Computed values

alpha-Sr2VO4
functional: r2SCAN
density: 5.27 g/cm³
energy above competing phases: -8 meV/atom
cohesive energy: 5.85 eV/atom
states at Fermi level: 0.26 per eV per atom

BiZrO4 (P-1, No. 2)
functional: r²SCAN+rVV10
density: 7.73 g/cm³
energy above competing phases: 45 meV/atom
cohesive energy: 5.76 eV/atom